First-principles data

[r2SCAN+U] Ba5Ti4MoO15 (Cmmm, No. 65): electrons per atom (filled shells, Ba 5p) = 5.9, band centre from the Fermi level (filled shells, Ba 5p) = -11.63 eV, electrons per atom (filled shells, Ti 3d) = 1.9, band centre from the Fermi level (filled shells, Ti 3d) = -4.39 eV, electrons per atom (filled shells, Mo 4d) = 3.8, band centre from the Fermi level (filled shells, Mo 4d) = -4.23 eV
[r2SCAN meta-GGA] Gd2GeWO8 (I-4): electrons per atom (filled shells, Ge 4p) = 0.9, band centre from the valence band top (filled shells, Ge 4p) = -3.31 eV, electrons per atom (filled shells, W 5d) = 3.1, band centre from the valence band top (filled shells, W 5d) = -4.77 eV, electrons per atom (filled shells, O 2p) = 4.9, band centre from the valence band top (filled shells, O 2p) = -2.38 eV
[r2SCAN+rVV10] La4N2Te3 (Pnma, No. 62): electrons per atom (filled shells, Te 5s) = 1.7, band centre from the valence band top (filled shells, Te 5s) = -10.58 eV, electrons per atom (filled shells, Te 5p) = 4.6, band centre from the valence band top (filled shells, Te 5p) = -2.22 eV
[r2SCAN meta-GGA] Sc2Ag3In3 (Pmmm, No. 47): electrons per atom (filled shells, Sc 3d) = 1.9, band centre from the Fermi level (filled shells, Sc 3d) = -1.58 eV, electrons per atom (filled shells, Ag 4d) = 9.8, band centre from the Fermi level (filled shells, Ag 4d) = -4.99 eV, electrons per atom (filled shells, In 5s) = 1.2, band centre from the Fermi level (filled shells, In 5s) = -5.65 eV
[r2SCAN meta-GGA] Hf3SnN2 (P63/mmc): electrons per atom (filled shells, N 2p) = 4.1, band centre from the Fermi level (filled shells, N 2p) = -5.83 eV
[r2SCAN meta-GGA] La3CrS6 (Pnnm, No. 58): electrons per atom (filled shells, La 5d) = 1.8, electrons per atom (filled shells, La 4f) = 0.2, band centre from the valence band top (filled shells, La 4f) = -1.87 eV, electrons per atom (filled shells, Cr 3d) = 4.6, band centre from the valence band top (filled shells, Cr 3d) = -2.14 eV, electrons per atom (filled shells, S 3p) = 4.7
[r2SCAN meta-GGA] Ba2Zn5Al3 (P-4m2, No. 115): electrons per atom (filled shells, Ba 5p) = 6.0, band centre from the Fermi level (filled shells, Ba 5p) = -13.38 eV, electrons per atom (filled shells, Zn 3d) = 10, band centre from the Fermi level (filled shells, Zn 3d) = -7.32 eV, electrons per atom (filled shells, Al 3p) = 2.8, band centre from the Fermi level (filled shells, Al 3p) = -2.44 eV
[r2SCAN meta-GGA] eta-Ti3NiAl2N: electrons per atom (filled shells, N 2p) = 4.1, band centre from the Fermi level (filled shells, N 2p) = -5.05 eV
[r2SCAN+rVV10] TlAuS2 (P4/mbm, No. 127): electrons per atom (filled shells, Tl 6s) = 1.9, band centre from the Fermi level (filled shells, Tl 6s) = -4.91 eV, electrons per atom (filled shells, Tl 6p) = 1.0, electrons per atom (filled shells, Au 5d) = 9.1, band centre from the Fermi level (filled shells, Au 5d) = -5.39 eV, electrons per atom (filled shells, S 3p) = 4.5
[r2SCAN meta-GGA] LaCuSi3 (I4mm): electrons per atom (filled shells, Si 3p) = 2.8, band centre from the Fermi level (filled shells, Si 3p) = -4.11 eV
[r2SCAN meta-GGA] BaCdPH (R-3m): electrons per atom (filled shells, H 1s) = 1.6, band centre from the valence band top (filled shells, H 1s) = -3.33 eV
[r2SCAN meta-GGA] YSc2N3 (P-3m1, No. 164): electrons per atom (filled shells, Y 4d) = 1.5, band centre from the valence band top (filled shells, Y 4d) = -2.46 eV, electrons per atom (filled shells, Sc 3d) = 1.4, band centre from the valence band top (filled shells, Sc 3d) = -2.33 eV, electrons per atom (filled shells, N 2p) = 4.2, band centre from the valence band top (filled shells, N 2p) = -2.26 eV